DFT results

InGaZnO₄ (amorphous, low density, 5.24 g/cm³), In atom (neighbours O at 2.08, 2.12, 2.16, 2.16 and 2.22 Å; nearest metal Ga at 2.89 Å; 4.59 Å from the defect) at an O vacancy (charge +1; the missing O was bonded to 1 In and 2 Zn; nearest metals Zn at 2.0 Å, In at 2.2 Å, Zn at 2.9 Å, Ga at 3.1 Å and Ga at 3.3 Å)
functional: DFT-r2SCAN
remark: not checked against measurements; a learned potential made the glass; it may ionize in a larger cell; this method's Ga and In couplings were 30 to 70% too small in two measured radicals; the isotropic part lacks core polarization; this form is never the stable one in HSE06
A_iso(¹¹⁵In): 550 MHz
¹¹⁵In HFCC (smallest-magnitude principal component): 547 MHz
second-strongest principal hyperfine coupling to the indium-115 nucleus: 547 MHz
¹¹⁵In HFCC (largest-magnitude principal component): 558 MHz